Simulation summary

* monoclinic Mo3Ni2 [C2/m, #12]: optB86b-vdW near-Fermi-level density of states (DOS, window half-width ≈ 0.2 eV) 0.521 states/eV per atom
* trigonal Pt3S2Se2Te2 [P3m1, #156]: LDA (remark: doubtful: it relaxed to a cell whose proportions differ from the given one's by over 8%) near-Fermi-level density of states (DOS, window half-width ≈ 0.2 eV) 0.418 states/eV per atom
* tetragonal Sn8PbSi [I-4, #82]: PBEsol near-Fermi-level density of states (DOS, window half-width ≈ 0.2 eV) 0.065 states/eV per atom, Hill shear modulus 22.17 GPa, polycrystalline Young's modulus (Hill) 56.75 GPa, c11 68.11 GPa, c12 28.27 GPa, c13 32.52 GPa
* trigonal TiWVC3 [P3m1, #156], +0.5% biaxial strain in the (10-10) plane: rev-vdW-DF2 near-Fermi-level density of states (DOS, window half-width ≈ 0.2 eV) 0.484 states/eV per atom
* monoclinic TaWSe3S [Pm, #6], -0.75% biaxial strain in the (001) plane: r²SCAN+D3(BJ) near-Fermi-level density of states (DOS, window half-width ≈ 0.2 eV) 0.472 states/eV per atom, E_strain 1.765 meV atom⁻¹, mean biaxial stress (tension positive) -1.822 GPa
* TiNbRu4Al2 [P4/mmm]: r2SCAN near-Fermi-level density of states (DOS, window half-width ≈ 0.2 eV) 0.609 states/eV per atom
* tetragonal CoPdP [P4/nmm, #129]: r2SCAN near-Fermi-level density of states (DOS, window half-width ≈ 0.2 eV) 0.253 states/eV per atom
* Co3PtN [Pm-3m]: BEEF-vdW near-Fermi-level density of states (DOS, window half-width ≈ 0.2 eV) 1.063 states/eV per atom, electron spin polarization in an energy window around EF -74.40 %, largest local magnetic moment (spin contribution) 1.606 μ_B
* monoclinic AgAuS2 [C2/m, #12], +2% uniaxial strain along [100]: LDA near-Fermi-level density of states (DOS, window half-width ≈ 0.2 eV) 0.165 states/eV per atom, average band velocity magnitude at EF 4.694 10⁵ m/s, E_strain 0.578 meV atom⁻¹, longitudinal stress in uniaxial tension (+) or compression (−) 0.556 GPa
* VRhSb [F-43m], at 2.5 GPa: LDA near-Fermi-level density of states (DOS, window half-width ≈ 0.2 eV) 0.903 states/eV per atom, average band velocity magnitude at EF 1.767 10⁵ m/s, electron spin polarization in an energy window around EF 93.67 %, largest local magnetic moment (spin contribution) 1.031 μ_B
* RuSi [P21/c], on the lattice of CoSi: HSE06 near-Fermi-level density of states (DOS, window half-width ≈ 0.2 eV) 0.224 states/eV per atom
* trigonal Zr2S2SeTe [P3m1, #156], +1.5% biaxial strain in the (0001) plane, other dimensions held: OFR2 near-Fermi-level density of states (DOS, window half-width ≈ 0.2 eV) 0.247 states/eV per atom